Simulation summary

At the optPBE-vdW level, rhombohedral BaPdAg2In4 (R-3m, no. 166) (remark: doubtful: it includes the strain energy of another functional's geometry) shows a formation energy per atom of -0.27 eV per atom.
At the rVV10 level, trigonal TiMo3S2Te6 (P3m1, no. 156) shows a DOS near E_F (about ±0.4 eV) of 0.360 states/eV per atom.
According to r²SCAN, orthorhombic Rb2Tl3AgO2S (Pmm2, no. 25) has a mean atomic volume of 29.6 Å³ per atom.
At the HISS level, the (100) surface plane of tetragonal Sr2CoPtO6 (I4/m, no. 87) (5.2 Å film) shows a net magnetization of 0.30 μB per atom.
According to HSE, the Se_As defect (next to 2 Ga and 2 In) in triclinic InGa3PAs3 (P1, no. 1) (1 in 12) has a theoretical largest energy gap near the Fermi level of 1.027 eV and a theoretical E_LUMO − E_HOMO of 0.000 eV.
At the HSE level, the (11-20) surface plane of trigonal Co5Pd3 (P3m1, no. 156) (3.9 Å film) (remark: doubtful: the run may have ended in a false, metastable or unconverged electronic or spin state) shows a net magnetization of 1.42 μB per atom.
At the HSE level, the (010) surface plane of monoclinic CaP4 (P2_1/c, no. 14) (10.3 Å film) shows an IP of 4.86 eV.
At the vdW-DF2 level, a (100) film of Ni2AgSn (about 9 Å thick ({0001} on the underlying hexagonal axes), with Ge for the outermost Sn) shows a vacuum work function of 4.65 eV.
At the DD-RSH-CAM level, monoclinic Ba3SrMg2Si4O14 (Cm, no. 8) shows a theoretical energy band gap of 8.47 eV.
According to GGA-PBEsol, the (100) surface plane of tetragonal Ir2CoNi (I-4m2, no. 119) (3.6 Å film) has a theoretical energy band gap of 0.00 eV.
According to PET-MAD-S 1.6+D3(BJ) (machine-learned potential), a sheet of monoclinic RhClI2 (C2/m, no. 12) (1 layer) has a cleaving energy of 0.27 J/m2.
According to r²SCAN, tetragonal YHf4Co5 (P4/mmm, no. 123) has a DOS near E_F (about ±0.2 eV) of 0.385 states/eV per atom, a spin polarisation near the Fermi level of 64.03 % and a maximum site-projected spin moment of 1.421 μ_B.
According to r²SCAN, the (100) surface plane of tetragonal YMnNiGe2 (I-4m2, no. 119) (6.0 Å film) has a net magnetization of 0.86 μB per atom.
According to GGA-PBEsol, the V_Ge⁰ defect (site 1 of 2) in hexagonal dinickel germanide (P-62m, no. 189) (27-atom cell, Ge-rich) has a formation energy E_f of 2.64 eV.
According to r²SCAN, Mn2NbGe (Ama2) (remark: doubtful: a missing or small moment may come from starting with too little spin, or none) has a mean atomic volume of 13.1 Å³ per atom.
At the r²SCAN level, the (10-10) surface plane of hexagonal MgScAu2 (P6_3/mmc, no. 194) (11.8 Å film) shows a DOS near E_F (about ±0.2 eV) of 0.621 states/eV per atom.
At the r²SCAN level, the V_Ir⁰ defect (site 1 of 2) in tetragonal Zr2MnIr2NiAl2 (P-4m2, no. 115) (32-atom cell) (remark: doubtful: the cells may be in different spin or electronic states, so their differences needn't come from the stated change) shows a DOS near E_F (about ±0.4 eV) of 0.588 states/eV per atom and a net magnetic moment of the simulation cell (spin only) of 9.937 μ_B.
According to MS-PBEl, the Cd_Li defect in monoclinic lithium triniobate (P2_1/m, no. 11) (1 in 4) (remark: doubtful: it includes the strain energy of another functional's geometry) has a substitution energy of 3.67 eV.
According to LDA, monoclinic Hf2TiS5Se (Cm, no. 8) (remark: doubtful: it includes the strain energy of another functional's geometry) has a formation energy per atom of -1.54 eV per atom.
According to GGA-PBEsol, cubic CoGaGe (F-43m, no. 216) has a DOS near E_F (about ±0.2 eV) of 0.643 states/eV per atom, an average electron speed at the Fermi level of 5.933 10⁵ m/s, a Voigt–Reuss–Hill shear modulus of 44.94 GPa, a Hill-averaged Young's modulus of 121.8 GPa, a single-crystal elastic constant C11 of 190.8 GPa and a single-crystal elastic constant C12 of 114.2 GPa.
At the HSE03 level, the (001) surface plane of orthorhombic Rh2Ni (Pmmn, no. 59) (15.5 Å film) (remark: doubtful: it includes the strain energy of another functional's geometry) shows a γ_surf of 1.81 J/m2.
At the GGA-PBEsol level, monoclinic Cd2ZnTe3 (Cc, no. 9) shows a theoretical direct gap E_g,dir of 0.798 eV.
At the r2SCAN+rVV10 level, the (110) surface plane of tetragonal GeSi2 (I4_1/amd, no. 141) (9.6 Å film, hydrogen-capped) shows an IP of 5.10 eV.
At the r²SCAN level, the (100) surface plane of tetragonal FePt3 (I4/mmm, no. 139) (3.9 Å film) shows a vacuum work function of 5.26 eV.